## RbCuMnSe2 in I-4m2, no. 119
r²SCAN results
net magnetic moment: 0.00 μB per atom

## CuNi3O6 in Cmmm, no. 65
PBEsol+DMFT at 600 K, paramagnetic results
largest instantaneous local moment along one axis by DMFT: 1.39 μB
paramagnet's largest lasting local moment along one axis by DMFT: 0.88 μB
paramagnet's gap by DMFT: 0.0 eV

## gamma-MoC in P-6m2, (10-10) surface
r²SCAN results
surface energy: 3.52 J/m²

## Cr2VO6 in P4_2/mnm, no. 136
r²SCAN results
formation energy: -2.36 eV per atom

## Ba3As14 in P21/c
SCAN results
formation energy: -0.56 eV per atom

## Ti4FeSb2 in I4/mcm, no. 140
r2SCAN+DMFT at 600 K with a fixed double counting, paramagnetic results
paramagnet's gap by DMFT: 0.0 eV
mass enhancement by DMFT: 1.35
electronic heat capacity coefficient γ by DMFT, per formula unit: 27.7 mJ/(mol K²)
largest instantaneous local moment along one axis by DMFT: 1.81 μB
paramagnet's largest lasting local moment along one axis by DMFT: 0.39 μB

## Zr3Te2S4 in P3m1, no. 156
r2SCAN+rVV10 results
shear modulus: 21 GPa
Young's modulus: 52 GPa

## La4GaTe3 in P2/c, no. 13
r2SCAN+rVV10 results
density: 6.25 g/cm³
energy above competing phases: 9 meV/atom
cohesive energy: 4.99 eV/atom
states at Fermi level: 0.38 per eV per atom

## LiSi3P3 in Pbam, no. 55
r²SCAN results
density: 2.07 g/cm³
energy above competing phases: 25 meV/atom
cohesive energy: 3.98 eV/atom

## Pr3Co3Ga in Cmcm, no spin
r²SCAN results
volume: 20.3 Å³ per atom

## Fe9O10 in P-1, no. 2, start: HSE06
spin-polarised G₀W₀@HSE06 (with PBEsol+U's spin-orbit coupling added) results
band gap by G0W0 from HSE06 with spin-orbit coupling: 1.61 eV
splitting of the conduction edge between the spins by G0W0 from HSE06 with spin-orbit coupling: 0.91 eV
margin from the conduction edge up to the lowest empty d level by G0W0 from HSE06 with spin-orbit coupling: 0.00 eV

## β-brass (CuZn) in Pm-3m, no. 221
r²SCAN results
net magnetic moment: 0.00 μB per atom